DFT results

monoclinic La6 O1 S1 Te4 [C2/m]
functional: DFT-PBEsol
lowest optical phonon at the zone centre (negative if imaginary): 50.37 cm⁻¹

trigonal Ce2 O2 S1 [P-3m1]
functional: DFT (LDA)
net magnetic moment: 0.37 μB/atom

tetragonal Nb1 Ni1 Si1 [P4/nmm]
functional: DFT-HSE06
remark: doubtful: it includes the strain energy of another functional's geometry
formation energy: -0.75 eV/atom

GaAl3AsSb3 [R3m], -1.5% uniaxial strain along [1-100]
functional: DFT-r2SCAN
remark: without LO-TO splitting
highest zone-center phonon frequency: 359 cm-1

trigonal C3 Mo1 Si2 [P3m1]
functional: OFR2
density of states within about 0.2 eV of the Fermi level: 0.239 states/eV per atom

monoclinic S5 Se1 Sr6 [C2/m]
functional: DFT-r2SCAN
remark: doubtful
mean electron effective mass: 0.41 m_e

monoclinic ordered BaCaSi0.5Ge0.5Se4 [Pm], fixed Ba2Ca2SiGeS8 cell
functional: DFT (LDA)
theoretical smallest direct gap: 1.655 eV

orthorhombic Cl3 F1 Rb2 Ta1 [Immm]
functional: SCAN+rVV10
density of states within about 0.2 eV of the Fermi level: 0.603 states/eV per atom